Calculations on B<sub>10</sub>Ca<sub>2</sub>Ni (space group Pbam, #55) with DFT-r2SCAN yield a real part of the relative permittivity at 633 nm of 10 and an ε<sub>2</sub> at 633 nm of 18.
With DFT-r2SCAN, we obtain for Sr2NiSbN (space group P4/mmm) a real part of the relative permittivity at 633 nm of 4.2 and an ε<sub>2</sub> at 633 nm of 3.7.
With DFT-r2SCAN, we obtain for Zn<sub>3</sub>Zr (space group P6<sub>3</sub>/mmc, #194) a real part of the relative permittivity at 633 nm of -0.58 and an ε<sub>2</sub> at 633 nm of 17.
Calculations on InPtZn<sub>2</sub> (space group P6<sub>3</sub>/mmc, #194) with DFT-r2SCAN yield a real part of the relative permittivity at 633 nm of 2.5 and an ε<sub>2</sub> at 633 nm of 20.